Crystal; System; Method; Remark; Ionization energy [eV]
Sn3GeSSe7; sheet, +2% biaxial strain in its plane; HSE06+D3(BJ); doubtful; 6.6
SnZnSSe; nanosheet; HSEsol; doubtful; 5.2
Ga4Se3S; nanosheet; r2SCAN; doubtful; 6.2
SnSSe; nanosheet; HSEsol; -; 6.7
antimony monophosphide; nanosheet, +4.5% biaxial strain in its plane; revPBE+SOC; doubtful; 4.4
SnMgO2; sheet; HSE06@PBE; doubtful; 4.5
titanium(II) bromide; nanosheet, +2.4% uniaxial strain along a shortest lattice vector, other dimensions held; r2SCAN; -; 4.5
SnBi2Te4; nanosheet; HSE06@PBE; -; 5.1
germanium disulphide; nanosheet; HSE06@PBE; -; 6.3
BiSbSeTe2; nanosheet, +2% biaxial strain in its plane; rSCAN; doubtful; 5.6
antimony tritelluride; nanosheet, +4% uniaxial strain in its plane, at right angles to a shortest lattice vector; r2SCAN+D4; -; 4.9
molybdic oxide; nanosheet; HSE06; -; 9.6
W3S5Se; nanosheet, +0.75% uniaxial strain along a shortest lattice vector; r2SCAN; doubtful; 5.6
GeBi2Se4; nanosheet; HSE06; doubtful; 6.0